LDA gives trigonal Cs4Li3F7 (P321) a density ρ of 3.83 g/cm³.

r2SCAN gives LaCu5 (Cmcm) a density ρ of 7.98 g/cm³, a cohesive energy of 4.00 eV per atom and a density of states at the Fermi energy of 0.483 per eV per atom.